Calculations on Al at the Ga position paired with an O interstitial (Al_Ga–Oᵢ) in monoclinic IGZO (InGaZnO₄) (P2/m) (Ga and Zn ordered in rows, charge +1, spin 1/2, about Cs symmetry, nucleus: In with 6 O at 2.16 to 2.24 Å, 4.62 Å from the atom with the most spin) with PBEsol on HSE06 geometries (remark: the isotropic part lacks core polarization) yield an isotropic part of the ¹¹⁵In hyperfine interaction of -21.0 MHz and a ¹¹⁵In dipolar hyperfine coupling T (A∥ = A_iso + 2T) of 0.00 MHz.